Crystal; Symmetry; Case; Functional; Remark; Local p-channel spin population (PAW-sphere projection) [electrons]
AlN (aluminum nitride); -; Al-site Zn adjacent to Al-site Li, charge 0, spin 3/2, about Cs symmetry, nucleus: N with 3 Al at 1.89 to 1.92 Å and 1 Li at 2.13 Å, with the most spin, mean of 2 alike; HSE; -; 0.489
θ-alumina; C2/m, No. 12; H at an interstitial site adjacent to Al-site Mg, charge +1, spin 1/2, on the Al site with 6 O at a mean 1.93 Å, about C1 symmetry, nucleus: O with 3 Al at 1.77 to 1.87 Å, 2.63 Å from the atom with the most spin; HSE; HSE06, which gave the structure, may spread the hole too far; 0.050
monoclinic zirconia; P2₁/c, No. 14; Zr-site vanadium, charge -2, spin 3/2, about C1 symmetry, nucleus: O with 2 Zr at 1.97 to 2.09 Å and 1 V at 2.05 Å, 2.05 Å from the atom with the most spin; HSE; -; -0.005